At the CCSD(T)//ωB97X-D3(BJ) level, the gas-phase dissociative electron attachment e⁻ + MgEt(OH) → MgEt⁻ + OH (remark: not checked against measurements) shows a 0 K thermochemical threshold energy of 3.88 eV.

According to binary-encounter-Bethe (BEB) theory on Hartree-Fock orbitals with an ωB97M-V threshold, gaseous Ni(EtCp)F (name: (ethylcyclopentadienyl)fluoronickel) (remark: not checked against measurements; its ionization threshold is unsure; Hartree-Fock's electronic state may differ from DFT's) has a maximum total electron-impact ionization cross section of 17.9 Å² and an electron energy at the ionization cross section maximum of 86 eV.